DFT results

## YCo5 [P6/mmm]
DFT-r2SCAN results
electronic DOS in a window of about ±0.4 eV centered on the Fermi energy: 1.047 states/eV per atom
spin polarization near the Fermi level: -73.83 %
max. atomic spin moment ms: 1.756 Bohr magnetons
experiment: ordered moment = 1.74 μB (CaCu5 type, for Co, neutron diffraction)

## tetragonal TaWC2 [P4/mmm, no. 123]
DFT (LDA) results
electronic DOS in a window of about ±0.4 eV centered on the Fermi energy: 0.394 states/eV per atom
highest zone-center phonon frequency of the computed cell: 653.0 1/cm

## monoclinic Ir2PtCuAl4 [Pm, no. 6]
DFT-PBE results
electronic DOS in a window of about ±0.4 eV centered on the Fermi energy: 0.455 states/eV per atom

## cubic Ta6SnGe [Pm-3, no. 200]
DFT-r2SCAN results
remark: doubtful
electronic DOS in a window of about ±0.4 eV centered on the Fermi energy: 0.831 states/eV per atom

## rocksalt CdO, neutral vacancy on the O sublattice, periodic cell with 32 atoms
DFT-PBE results
electronic DOS in a window of about ±0.4 eV centered on the Fermi energy: 0.046 states/eV per atom

## tetragonal Li2Fe2CS [P4mm, no. 99], N replacing C, 1 of 4 replaced
DFT-PBEsol results
remark: doubtful
electronic DOS in a window of about ±0.4 eV centered on the Fermi energy: 0.424 states/eV per atom

## monoclinic Ni4SiGe3 [Pm, no. 6], Al replacing Ge (site 3 of 3), doped with 16.7% aluminum
r2SCAN+SOC results
electronic DOS in a window of about ±0.4 eV centered on the Fermi energy: 0.281 states/eV per atom

## InGaCuO4 [R3m], neutral In vacancy, 28-atom cell
DFT-PBEsol results
electronic DOS in a window of about ±0.4 eV centered on the Fermi energy: 0.458 states/eV per atom
spin polarization near the Fermi level: 10.23 %
net spin magnetic moment per cell: 2.666 Bohr magnetons
max. atomic spin moment ms: 0.506 Bohr magnetons

## A15 Mo3Os [Pm-3n], neutral Mo vacancy, 32-atom cell
DFT-r2SCAN results
electronic DOS in a window of about ±0.4 eV centered on the Fermi energy: 0.888 states/eV per atom

## trigonal Zr2S3Se [P3m1, no. 156]
PBE+D3(BJ) results
electronic DOS in a window of about ±0.4 eV centered on the Fermi energy: 0.259 states/eV per atom

## rhombohedral HfTaCN [R3m, no. 160], neutral C-on-N antisite defect, periodic cell with 28 atoms
DFT-r2SCAN results
electronic DOS in a window of about ±0.4 eV centered on the Fermi energy: 0.262 states/eV per atom

## tetragonal W2B [I4/mcm, no. 140], neutral vacancy on the W sublattice, periodic cell with 24 atoms
DFT-PBEsol results
electronic DOS in a window of about ±0.4 eV centered on the Fermi energy: 0.491 states/eV per atom

## MgHf2N3I [P4/mmm], Bi substituting for Mg, 1 in 4
DFT-PBE results
electronic DOS in a window of about ±0.4 eV centered on the Fermi energy: 0.255 states/eV per atom

## tetragonal Ge2SiC [P-4m2, no. 115], Sb replacing Si, 1 of 8 replaced
DFT-r2SCAN results
electronic DOS in a window of about ±0.4 eV centered on the Fermi energy: 0.117 states/eV per atom

## cubic VCr3 [Fm-3m, no. 225]
DFT-PBEsol results
electronic DOS in a window of about ±0.4 eV centered on the Fermi energy: 0.599 states/eV per atom
isotropically averaged Drude plasma energy: 6.726 eV
orientation-averaged ρλ product: 6.585 10⁻¹⁶ Ω m²

## hexagonal ZrWN2 [P-6m2, no. 187], neutral vacancy on the Zr sublattice, periodic cell with 32 atoms
BLYP results
electronic DOS in a window of about ±0.4 eV centered on the Fermi energy: 0.406 states/eV per atom